Task: estimate the r2SCAN meta-GGA result for the Mn_Co + N_i defect complex in Co [Fm$\bar{3}$m] (108-site supercell, 3.07 Å apart, sharing 3 host neighbours, N beside 6 Co).
Answer: change in the relaxation volume on pairing 0.0 Å³, largest displacement of a host atom 0.12 Å, Bader charge of Mn 0.51 e, shortest Mn-Co distance 2.51 Å, displacement of Mn off the lattice site 0.03 Å and Bader charge of N -1.21 e

Task: estimate the rev-vdW-DF2 result for Al(CH$_{2}$CHCH$_{2}$) adsorbate on NiAl(100), Al-terminated (remark: some starts fell apart, so it may be short-lived).
Answer: shortest bond from adsorbate Al to surface Al 2.62 Å, shortest bond from adsorbate C to surface Al 2.04 Å, Al-C bond length within the adsorbate 2.37 Å, longest C-H bond length within the adsorbate 1.13 Å and C-C bond length within the adsorbate 1.55 Å

Task: estimate the r2SCAN+rVV10 result for a t-Hf$_{0.5}$Zr$_{0.5}$O$_{2}$ (100) slab in vacuum (P42/nmc, 8 cation layers) (indexed on a 3.6 × 3.6 × 5.2 Å cell, Hf and Zr in alternate planes, with 1 × (O added as a peroxide) on each face per 37 Å² cell) (remark: the same calculation in HSE06 missed its lab check; it may have no barrier to the lower form; only metastable; the k-mesh can miss a band edge).
Answer: ionisation energy (from the bulk band edge, face with the higher vacuum level) 7.03 eV and ionisation energy (from the bulk band edge, face with the lower vacuum level) 7.00 eV

Q: What does r2SCAN meta-GGA give for a defect pair of a carbon-for-oxygen substitution and a tantalum-for-hafnium substitution (C$_{\mathrm{O}}$–Ta$_{\mathrm{Hf}}$) in HfO$_{2}$ [Pca2$_{1}$] (in its lowest form at each charge) (remark: its two charges lie on unlike sites or axes; not checked against measurements)?
A: The transition level above valence band (-1/-3) is 4.56 eV, the pressure coefficient of the transition level's height above the valence band (-1/-3) is 23 meV/GPa and the pressure coefficient of the transition level's depth below the conduction band (-1/-3) is -12 meV/GPa.

Q: What does HSE06 on r2SCAN geometries give for an In atom (neighbours O at 2.13, 2.14, 2.16, 2.19, 2.31 and 2.35 Å; nearest metal Zn at 3.00 Å; 5.01 Å from the defect) at an O vacancy holding one H (charge 0; as H on metal; the missing O was bonded to 2 In and 2 Zn; nearest metals In at 1.7 Å, In at 2.1 Å, Zn at 2.5 Å, Zn at 2.7 Å and Zn at 2.9 Å) in amorphous multicomponent oxide with In, Ga and Zn cations in a mole ratio of 5:1:6 (remark: not checked against measurements; a learned potential made the glass; it may ionize in a larger cell; this method's Ga and In couplings were 30 to 70% too small in two measured radicals; the isotropic part lacks core polarization; this form is never the stable one in HSE06)?
A: The isotropic ¹¹⁵In hyperfine coupling is 44.6 MHz, the principal ¹¹⁵In hyperfine value (smallest in size) is 42.9 MHz, the principal ¹¹⁵In hyperfine value (middle in size) is 42.9 MHz and the principal ¹¹⁵In hyperfine value (largest in size) is 47.9 MHz.

Q: What does optB88-vdW//rev-vdW-DF2 give for the reaction Al(CH$_{3}$)$_{2}$ClF* + ZrF$_{3}$* → Zr(CH$_{3}$)F$_{3}$* + Al(CH$_{3}$)ClF* on Al-terminated D023-ZrAl$_{3}$(110) (remark: this method puts whole depositions too far uphill)?
A: The reaction energy (each species adsorbed separately) is -0.66 eV.

Task: estimate the LAK ΔSCF on r2SCAN geometries result for a metal with a share of the trapped electrons at interstitial H (charge -1; with two electrons trapped on metals) in amorphous Ga-Zn oxide (Ga:Zn = 1:5) (remark: not checked against measurements; a learned potential made the glass; without the cell's charged background, about 0.2 eV higher per unit of positive charge; most sites may ionize in a larger cell; most sites include a lasting rearrangement of the glass; most sites are probably less stable than at charge +1).
Answer: core-level Zn 2p binding-energy shift (relative to its element's mean in the defect-free film, mean over 42 sites where that is Zn) -0.16 eV, core-level Zn 2p binding-energy shift (relative to its element's mean in the defect-free film, lowest of 42 sites where that is Zn) -0.90 eV, core-level Zn 2p binding-energy shift (relative to its element's mean in the defect-free film, highest of 42 sites where that is Zn) 0.64 eV, core-level Zn 2p binding-energy shift (relative to its element's mean in the defect-free film, mean over the 9 sites where it's bonded to 2 O) 0.03 eV and core-level Zn 2p binding-energy shift (relative to its element's mean in the defect-free film, mean over the 33 sites where it's bonded to 3 O) -0.22 eV

Task: estimate the r2SCAN+rVV10 result for the band of the antisymmetric Ru-C stretch of C bonded to O and Ru (one mode per cell) at the reacting site before the step O-Ru(C5H5)(CO)2* + H2O → O-Ru(OH)(CO)2* + CpH (earlier: RuCpEt(CO)2 binds at O-H and loses Et as C2H6) on α-cristobalite SiO$_{2}$(101) surface with 4.9 single silanol groups per nm² (1.6 nm² cell) (remark: such values missed their lab check in r2SCAN+rVV10).
Answer: harmonic wavenumber 502 cm-1 and harmonic wavenumber with D in place of H 498 cm-1

Q: What does ωB97M-V/SMD//B3LYP-D4 with no outer waters give for the dication [Cd(C$_{2}$H$_{7}$NO)$_{2}$(H$_{2}$O)$_{2}$]²⁺ in water (distorted octahedral, singlet, ligand bound by 2 alcohol OH and 2 amine N, protonated at coordinated alcohol O ×2; ligand, in any protonation state: ethanolamine)?
A: The HOMO energy is -10.334 eV, the LUMO energy (may be a diffuse state) is 0.519 eV, the continuum solvation energy is -794.8 kJ/mol and the dipole moment (about the center of mass) is 3.41 D.

Task: estimate the LAK on r2SCAN geometries result for Ge (Fd-3m) with Mg on 1.56% of the Ge sites (6.8×10²⁰ cm⁻³) (periodic array of neutral dopants, at the undoped r2SCAN lattice, no spin-orbit coupling, conduction band edge taken at L) (remark: not checked against measurements).
Answer: shift on doping of the lowest level into which the conduction band edge splits 0.045 eV, spectral weight of the lowest level into which the conduction band edge splits 81 %, shift on doping of the second-lowest level into which the conduction band edge splits 0.311 eV and spectral weight of the second-lowest level into which the conduction band edge splits 10 %

Task: estimate the HSE06-D3(BJ)//r2SCAN+rVV10 result for the etch step (*Ge)(*GeF)GeF2 + HF(g) → (*GeF)GeF3 + *GeH (HF breaking the Ge-Ge back bond; once the site has reacted with 1 F2) on Ge(110), with one F on each top Ge atom (1.36 nm² cell) (remark: not checked against measurements).
Answer: adsorption energy before reaction (negative if bound) -0.33 eV, reaction energy (from the separated reactants to the product) -0.21 eV and reaction energy (from the separated reactants to the product, at the best site found) -0.52 eV

Q: What does r2SCAN-D4//ωB97X-D3(BJ) give for the reactant complex of the gas-phase oxidative addition Rh(hfac)(CO) + HI → RhH(hfac)I(CO) (singlet; hfac: hexafluoroacetylacetonate) (remark: not checked against measurements)?
A: The enthalpy at 298 K relative to the separated reactants is -111.1 kJ/mol.